DFT results

HISS run on tetragonal CuNiRu (P4mm, No. 99) finished: net magnetic moment = 1.00 μB per atom
r2SCAN run on CrNi5 (P4/mmm) finished: net magnetic moment = 0.61 μB per atom
mBEEF run on rhombohedral nickel(II) oxide (R3̄m, No. 166), under uniaxial strain of -1% in the [11̄00] direction finished: net magnetic moment = 0.00 μB per atom
HISS run on orthorhombic IrMnNiPt (Pmmm, No. 47), constrained to the VNiIrPt lattice finished: net magnetic moment = 1.60 μB per atom
LDA run on tetragonal Cu₆MoNb (P4/mmm, No. 123), constrained to the NbMoAl₆ lattice finished: net magnetic moment = 0.14 μB per atom
PBEsol run on tetragonal CoIrNiTa (I4̄m2, No. 119), constrained to the TaIrPtNi lattice finished: net magnetic moment = 0.27 μB per atom
PBEsol run on CsLiMnTe2 (I-4m2), +1.6% biaxial strain in the (001) plane, other dimensions held (remark: not the ground state) finished: net magnetic moment = 1.00 μB per atom
optB88-vdW run on hexagonal iron diboride (P6/mmm, No. 191) finished: net magnetic moment = 0.26 μB per atom
optB86b-vdW run on cubic Ir₇Mn (Fm3̄m, No. 225) (remark: not the ground state) finished: net magnetic moment = 0.29 μB per atom
BLYP run on rhombohedral manganese hexafluorotitanate (R3̄, No. 148) finished: net magnetic moment = 0.62 μB per atom
PBEsol+SOC run on trigonal Fe₂O₉PbSr₃ (P3̄m1, No. 164) finished: net magnetic moment = 0.49 μB per atom
HSE06 run on W2Co6AlCu3 (I4mm) (remark: doubtful: the cell isn't fully relaxed) finished: net magnetic moment = 0.88 μB per atom